DFT results

PBEsol run on La₃SiCl₃ [Pm-3m, no. 221] finished: minimum eigenvalue of the electron-phonon resistivity tensor ρe-ph at 300 K = 43.18 μΩ-cm, resistivity anisotropy ρ_max/ρ_min = 1.00, Ziman resistivity ρe-ph at T = 77 K = 6.94 μΩ-cm, phonon-limited TCR at 300 K = 0.37 % per K, electron mean free time in the Drude model at 300 K = 11.0 fs, Drude plasma frequency ωp from PBEsol = 3.21 eV
PBEsol run on Sn₃PtBa [I4mm, no. 107] finished: minimum eigenvalue of the electron-phonon resistivity tensor ρe-ph at 300 K = 18.69 μΩ-cm, resistivity anisotropy ρ_max/ρ_min = 1.43, Ziman resistivity ρe-ph at T = 77 K = 4.21 μΩ-cm, phonon-limited TCR at 300 K = 0.35 % per K, electron mean free time in the Drude model at 300 K = 13.3 fs, Drude plasma frequency ωp from PBEsol = 4.21 eV
r2SCAN run on PdSr₂LiH₅ [Pmmm, no. 47] finished: minimum eigenvalue of the electron-phonon resistivity tensor ρe-ph at 300 K = 37.83 μΩ-cm, resistivity anisotropy ρ_max/ρ_min = 3.71, phonon-limited resistivity at 77 K from the Ziman formula (r2SCAN) = 4.23 μΩ-cm, temperature coefficient of the phonon-limited resistivity at 300 K in r2SCAN = 0.539 % per K, electron transport lifetime τtr at 300 K (Drude model, r2SCAN) = 9.6 fs, ħω_p (r²SCAN) = 3.08 eV
r2SCAN run on CaNiN [P4/mmm] finished: minimum eigenvalue of the electron-phonon resistivity tensor ρe-ph at 300 K = 1.25 μΩ-cm, resistivity anisotropy ρ_max/ρ_min = 24.23, temperature coefficient of the phonon-limited resistivity at 300 K in r2SCAN = 0.447 % per K
PBEsol run on VZrSi [P4/nmm, no. 129] finished: minimum eigenvalue of the electron-phonon resistivity tensor ρe-ph at 300 K = 17.13 μΩ-cm, resistivity anisotropy ρ_max/ρ_min = 1.84, Ziman resistivity ρe-ph at T = 77 K = 1.98 μΩ-cm, phonon-limited TCR at 300 K = 0.40 % per K, electron mean free time in the Drude model at 300 K = 18.5 fs, Drude plasma frequency ωp from PBEsol = 3.62 eV
PBEsol run on C15 V₂Ta finished: minimum eigenvalue of the electron-phonon resistivity tensor ρe-ph at 300 K = 80.21 μΩ-cm, resistivity anisotropy ρ_max/ρ_min = 1.00, Ziman resistivity ρe-ph at T = 77 K = 9.73 μΩ-cm, phonon-limited TCR at 300 K = 0.38 % per K, electron mean free time in the Drude model at 300 K = 5.0 fs, Drude plasma frequency ωp from PBEsol = 3.49 eV
r2SCAN run on WNb [Cmme, no. 67] finished: minimum eigenvalue of the electron-phonon resistivity tensor ρe-ph at 300 K = 6.52 μΩ-cm, resistivity anisotropy ρ_max/ρ_min = 1.70, phonon-limited resistivity at 77 K from the Ziman formula (r2SCAN) = 1.03 μΩ-cm, temperature coefficient of the phonon-limited resistivity at 300 K in r2SCAN = 0.37 % per K, electron transport lifetime τtr at 300 K (Drude model, r2SCAN) = 12.1 fs, ħω_p (r²SCAN) = 7.09 eV
PBEsol run on Al₂MgBaSi [I4mm, no. 107] finished: minimum eigenvalue of the electron-phonon resistivity tensor ρe-ph at 300 K = 45.48 μΩ-cm, resistivity anisotropy ρ_max/ρ_min = 4.04, Ziman resistivity ρe-ph at T = 77 K = 10.39 μΩ-cm, phonon-limited TCR at 300 K = 0.362 % per K, electron mean free time in the Drude model at 300 K = 12.6 fs, Drude plasma frequency ωp from PBEsol = 2.53 eV